Calculated properties

Calculations on the initial uptake of Mo(C6H6)2 after the inhibitor acetic acid (100 Pa; a full layer wherever it stays) on clean (110) surface of molybdenum in comparison with amorphous SiO2 bearing 4.1 OH per square nanometer (precursor pressure of 10 Pa) with transition-state theory on r2SCAN+rVV10 (no better than guessing on published processes) (remark: this method missed its lab check on sticking probabilities; first steps on ideal surfaces, not a film's selectivity; one patch of a glass that a learned potential made; the limits are for a further step that takes 1 s or no time; the slab has a lower form; this approach missed its lab check on selectivity; uptake on SiO2 is rough) yield a lower limit of log_10[R_uptake(Mo(110))/R_uptake(SiO2)] at 150 °C of 3.9 and an upper limit of the common logarithm of the uptake rate on Mo(110) divided by that on SiO2, 150 °C of 21.1.